The reaction Hf(acnac)2* + 2 Cl* → Hf vacancy + HfCl2(acnac)2(g) (acnac = 4-iminopent-2-en-2-olate) at a top Hf atom (originally bonded to 4 O and 3 Cl) on chlorine-terminated m-HfO2(-111) with a Cl surface density of 9.2 nm⁻² (1.31 nm^2 surface supercell) was studied in RPBE//r2SCAN+rVV10 (remark: not checked against measurements; includes the strain of a crowded layer; may include a rearrangement of the surface), where its desorption energy of the etch product equals -1.49 eV.